First-principles data

## ordered Mg0.2Cd0.8S in I-4
r²SCAN+rVV10 results
in-plane (ab) electron effective mass: 0.20 m_e
electron effective mass along c: 0.20 m_e

## C32H40N2S2 in P-1
r²SCAN+rVV10 results
electron effective mass along an axis tilted 31 degrees from [1−11]: 0.90 m_e
electron effective mass along an axis tilted 9 degrees from [11−1]: 3.1 m_e

## C9H8MgN2O6 in Cc
r²SCAN+rVV10 results
electron effective mass along b: 12 m_e
electron effective mass along a direction 11° from [100]: 21 m_e

## C11H12N4O in C2/c
r²SCAN+rVV10 results
electron effective mass along b: 2.4 m_e
electron eff. mass (20° off the (100) normal): 15 m_e
electron effective mass m_e* at 20° from c: 43 m_e

## Al2Si2O5(OH)4 in Cc
r²SCAN+rVV10 results
electron effective mass along a direction 23° from [100]: 0.50 m_e
effective electron mass m*_e (⊥ to that direction): 0.48 m_e

## Rb4VS4 in P4_2/nmc
r²SCAN+rVV10 results
in-plane (ab) electron effective mass: 6.0 m_e

## Ca2FeTaO6 in P2_1/c
r²SCAN+U results
electron effective mass along b: 2.8 m_e
electron eff. mass (20° off the (100) normal): 4.3 m_e
[10−1]-direction electron mass: 38 m_e

## Ra2BiNbO6 in R-3
r²SCAN results
in-plane (ab) electron effective mass: 1.1 m_e
electron effective mass along c: 1.2 m_e

## Cs2PdBr3Cl in Amm2
r²SCAN+rVV10 results
electron effective mass along b: 0.73 m_e
electron effective mass along c: 0.84 m_e
electron m* (∥ a): 32 m_e

## TiRuF6 in R-3
r²SCAN+U results
in-plane (ab) electron effective mass: 2.6 m_e
electron effective mass along c: 2.1 m_e

## RbZnPS4 in P2_1/m
r²SCAN+rVV10 results
electron effective mass along b: 0.74 m_e
electron effective mass along an axis tilted 2 degrees from [101]: 1.0 m_e
electron effective mass along an axis tilted 22 degrees from [10−1]: 11 m_e

## NaTiBr4 in P2/m
r²SCAN+U+rVV10 results
electron effective mass along b: 8.4 m_e
electron effective mass m_e* at 17° from the (001) normal: 18 m_e
electron effective mass along a direction 17° from [100]: 36 m_e

## Nd2Te4O11 in C2/c
r²SCAN results
electron effective mass m_e* at 14° from c: 1.0 m_e
electron effective mass along b: 3.3 m_e
electron eff. mass (14° off the (100) normal): 3.9 m_e

## FeSbF4 in C2/m
r²SCAN+U results
electron effective mass along b: 0.091 m_e
electron effective mass along c: 4.3 m_e
electron effective mass m* parallel to the reciprocal axis a*: 33 m_e

## Ni2Fe3W(PO4)6 in R3
r²SCAN+U results
in-plane (ab) electron effective mass: 23 m_e
electron effective mass along c: 13 m_e

## Cs2Sr2NpS6 in C2/m
r²SCAN+rVV10 results
electron effective mass along b: 2.1 m_e
electron eff. mass (8° off the (100) normal): 4.9 m_e
electron effective mass m_e* at 8° from c: 11 m_e

## C5H12AlN in P2_1/c
r²SCAN+rVV10 results
electron effective mass along b: 1.3 m_e
electron eff. mass (24° off the (100) normal): 2.0 m_e
electron effective mass along an axis tilted 9 degrees from [10−1]: 6.8 m_e

## HfAs2O7 in C2/c
r²SCAN results
electron effective mass along an axis tilted 9 degrees from [10−1]: 0.45 m_e
electron effective mass along an axis tilted 9 degrees from [101]: 0.58 m_e
electron effective mass along b: 0.65 m_e

## Cs2Th(AsO4)2 in I4_1/amd
r²SCAN results
in-plane (ab) electron effective mass: 0.69 m_e
electron effective mass along c: 0.43 m_e

## Tl4PbI6 in Pbam
r²SCAN+rVV10 results
electron effective mass along c: 0.30 m_e
electron m* (∥ a): 0.35 m_e
electron effective mass along b: 0.54 m_e

## Rb2TlVSe4 in I-42m
r²SCAN+rVV10 results
in-plane (ab) electron effective mass: 1.7 m_e
electron effective mass along c: 1.2 m_e

## C14H12F12I2N2 in P-1
r²SCAN+rVV10 results
electron effective mass along an axis tilted 11 degrees from [101]: 9.2 m_e
electron effective mass along an axis tilted 31 degrees from [10−1]: 12 m_e

## AcAgCr2O8 in P-3m1
r²SCAN results
in-plane (ab) electron effective mass: 3.8 m_e
electron effective mass along c: 29 m_e

## Ba4CaCu2O6(CO3) in Amm2
r²SCAN results
remark: Its Cu is formally divalent, but has no moment here. Opposed spins weren't tried, and may lie lower and have a far wider gap, so this state and its values may be false
electron effective mass along b: 0.68 m_e
electron effective mass along c: 0.73 m_e